Simulation summary

yttrium zirconium nitride Y2Zr2N3 [C2/m], Se_{i}
functional: r2SCAN
binding energy of a single interstitial Se atom: 1.09 eV
ΔV_rel(Se_i): 14.0 Å³
difference in total cell magnetic moment (with minus without one interstitial Se atom): 0.00 μB

niobium germanide Nb5Ge [Cmmm], Se_{i}
functional: r2SCAN
remark: with the framework broken
binding energy of a single interstitial Se atom: -1.68 eV

V12Al3C8 [P63/mcm], interstitial Se
functional: r2SCAN
binding energy of a single interstitial Se atom: -3.54 eV
ΔV_rel(Se_i): 18.1 Å³
difference in total cell magnetic moment (with minus without one interstitial Se atom): 0.00 μB